When the reaction MoCp2Cl2* → Mo(cyclo[CCHCHCHCH])CpCl2* + H* on Mo(110) precovered with 6.8 Cl per nm² (1.75 nm² cell) is calculated with r2SCAN+rVV10//rev-vdW-DF2 (remark: the same calculation in rev-vdW-DF2 missed its lab check on clean surfaces' barriers; any barrier to entering the layer is left out), the transition-state energy referenced to the vapour-phase reactant is -0.98 eV.

When the reaction Ir(CH2CHCH2)(CO)3* → Ir(CH2CCH2)(CO)3* + H* on Ir(211) precovered with 7.7 O per nm² (1.82 nm² cell) is calculated with rev-vdW-DF2 (remark: this method missed its lab check on clean surfaces' barriers; the barrier may be too high, as the path starts above the reactants' lowest state), the transition-state energy referenced to the vapour-phase reactant is -1.47 eV and the transition-state energy relative to that on the clean surface, both referenced to the gas phase is 2.47 eV.

We ran RPBE//rev-vdW-DF2 on *RuF5 → *RuF4 + *F on Ru(0001) predosed with fluorine to 11.8 atoms nm⁻² (1.02 nm² cell) (remark: the barrier may be too high, as the path starts above the reactants' lowest state) and found that its transition-state energy referenced to the vapour-phase reactant is 2.94 eV and its transition-state energy relative to that on the clean surface, both referenced to the gas phase is 5.50 eV.

We ran optB88-vdW//rev-vdW-DF2 on the reaction Rh(acac)(cod)* → Rh(cyclo[CH2CH2CHCHCH2CHCHCH])(acac)* + H* on Rh(211) precovered with 7.9 O per nm² (1.78 nm² cell, acac: acetylacetonate, cod: 1,5-cyclooctadiene) (remark: the same calculation in rev-vdW-DF2 missed its lab check on clean surfaces' barriers; the barrier may be too high, as the path starts above the reactants' lowest state; the surface itself rearranges; any barrier to entering the layer is left out) and found that its transition-state energy referenced to the vapour-phase reactant is -0.83 eV.